First-principles data

rhombohedral SiSbSe₃ (#148) by rVV10 → heat of formation -0.3 eV per atom
monoclinic Cu₂Ga₂SeTe₃ (#5) by r2SCAN → average electron effective mass 0.07 m₀